Computed values

| crystal | space group | system | functional | remark | formation energy [eV] |
|---|---|---|---|---|---|
| PdSbSr | #109 | neutral antimony vacancy, relative to the pure elements, supercell of 30 atoms | SG4 | doubtful: it includes the strain energy of another functional's geometry | 2.96 |
| NbS3SeW | #6 | neutral selenium vacancy, relative to the pure elements, supercell of 36 atoms | HSE06+D3(BJ) | doubtful: it includes the strain energy of another functional's geometry | 3.19 |
| As3Ga5InSb3 | #25 | neutral arsenic-on-antimony antisite (site 1 of 3), relative to the pure elements, supercell of 24 atoms | DFT (PBEsol) | - | -0.40 |
| AsGa4In3Sb6 | #8 | neutral indium-on-antimony antisite (site 1 of 6), relative to the pure elements, supercell of 42 atoms | DFT (PBEsol) | doubtful | 1.29 |
| As2La6Sb3Te | #12 | neutral arsenic vacancy, relative to the pure elements, supercell of 36 atoms | PET-OMAD-S (machine-learned potential) | - | 2.58 |
| InGaF6 | P-31c | neutral H interstitial, 48-atom cell, from the pure elements | DFT (PBEsol) | - | 1.13 |
| CoFe2Pt | #119 | neutral cobalt-on-platinum antisite, relative to the pure elements, supercell of 36 atoms | r2SCAN+rVV10 | doubtful: it includes the strain energy of another functional's geometry | 0.74 |
| AlGaIn2N4 | #111 | neutral aluminum-on-gallium antisite, relative to the pure elements, supercell of 32 atoms | DFT (PBEsol) | - | -1.71 |
| Ba2CdSb2 | #36 | neutral barium self-interstitial, relative to the pure elements, supercell of 30 atoms | SCAN+rVV10 | doubtful: it includes the strain energy of another functional's geometry | 0.90 |
| CHf2N3Ti2 | #123 | neutral hafnium-on-titanium antisite, relative to the pure elements, supercell of 32 atoms | AM05 | doubtful: it includes the strain energy of another functional's geometry | -0.19 |
| AlCa3Mg2 | #65 | neutral aluminum vacancy, relative to the pure elements, supercell of 36 atoms | DFT (r2SCAN) | doubtful | 0.77 |
| Ga5In3Se7Te | #156 | neutral gallium vacancy (site 1 of 5), relative to the pure elements, supercell of 48 atoms | r2SCAN+D3(BJ) | - | 3.19 |
| AgAu6V | #123 | neutral gold vacancy (next to 4 Ag and 8 Au), relative to the pure elements, supercell of 32 atoms | DFT (r2SCAN) | - | 0.48 |
| V14WMo | Cmmm | neutral V vacancy (site 5 of 6), 32-atom cell, from the pure elements | PET-OMat-S (machine-learned potential) | - | 2.63 |
| Cd5S4Se | #8 | neutral cadmium vacancy (site 5 of 5), relative to the pure elements, supercell of 30 atoms | PBEsol+D3(BJ) | doubtful: it includes the strain energy of another functional's geometry | 3.72 |
| GaAl7N8 | Fmm2 | neutral Ga-on-Al antisite (site 3 of 4), 64-atom cell, from the pure elements | r2SCAN+rVV10 | doubtful: it includes the strain energy of another functional's geometry | 2.46 |
| BPd6Y2 | #225 | neutral yttrium vacancy, relative to the pure elements, supercell of 36 atoms | PET-OMat-S (machine-learned potential) | - | 2.86 |
| Ca4Ag3Ge | R-3m | neutral Ag vacancy (next to 6 Ag and 8 Ca), 32-atom cell, from the pure elements | MACE-MPA-0 (machine-learned potential) | - | 0.77 |
| BaCa2H14Ti2 | #139 | neutral hydrogen vacancy (2-fold site), relative to the pure elements, supercell of 38 atoms | DFT (r2SCAN) | - | 0.67 |
| CGe14Sn | #156 | neutral carbon vacancy, relative to the pure elements, supercell of 64 atoms | DFT (PBEsol) | - | -2.90 |
| AlCMoN | #156 | neutral molybdenum-on-aluminum antisite, relative to the pure elements, supercell of 36 atoms | DFT (r2SCAN) | - | 1.97 |
| AlTi2W | #225 | neutral tungsten-on-aluminum antisite, relative to the pure elements, supercell of 32 atoms | DFT (r2SCAN) | - | 1.58 |
| Au2Ba3P4Zn2 | #164 | neutral barium vacancy (next to 6 Au and 6 P), relative to the pure elements, supercell of 33 atoms | DFT (PBEsol) | - | 3.29 |
| TaIrCoAl | R3m | neutral H interstitial, 32-atom cell, from the pure elements | rev-vdW-DF2 | doubtful: it includes the strain energy of another functional's geometry | 0.90 |